DFT results

Task: estimate the r²SCAN result for a Zn atom (bonded to 3 O and 1 H; to 4 O without the defect; 1.72 Å from the defect) at interstitial H (charge -1; as H on metal; nearest metals Zn at 1.6 Å, Zn at 1.7 Å, Ga at 3.0 Å, In at 3.1 Å and Zn at 3.1 Å) in amorphous InGaZnO4 of low density (5.24 g/cm³) (remark: such values missed their lab check; a learned potential made the glass; usually not the lowest form at this charge; includes a lasting rearrangement of the glass).
Answer: ⁶⁷Zn quadrupolar coupling constant C_Q -16.8 MHz and electric-field-gradient (EFG) asymmetry η 0.42